First-principles data

HSE06, of the electrons alone, at long wavelengths run on SrCuBSe3 (space group P21) finished: birefringence = 0.428, refraction index = 2.295
HSE06, of the electrons alone, at long wavelengths run on Na2PdC4 (space group C2/m) finished: birefringence = 0.577, refraction index = 2.004
HSE06, on the structure from r²SCAN+U, of the electrons alone, at long wavelengths run on Ba3NiO4 (space group R-3) finished: birefringence = 0.069, refraction index = 1.981
r²SCAN, of the electrons alone, at long wavelengths run on Rb2ZrAs2 (space group Ibam) finished: birefringence = 1.006, refraction index = 2.452
HSE06, of the electrons alone, at long wavelengths run on PbTi3O7 (space group R-3m) finished: birefringence = 0.168, refraction index = 2.455